| compound | case | functional | remark | transition level above valence band of amorphous In2O3 (+2/0) [eV] | transition level below conduction band of amorphous In2O3 (+2/0) [eV] | transition level above valence band of amorphous HfO2 (+2/0) [eV] | transition level below conduction band of amorphous HfO2 (+2/0) [eV] |
|---|---|---|---|---|---|---|---|
| an O vacancy near the interface of amorphous HfO2 on amorphous In2O3 | 4.2 Å into the amorphous In2O3 from interface 2, at a site bonded to 4 In | HSE | one site in one model; one charge is only metastable; the defect moves or rebonds away from this site; not converged with the cell's size; a lower structure may be missing; this method missed its lab check | 3.50 | -1.47 | 3.57 | 1.99 |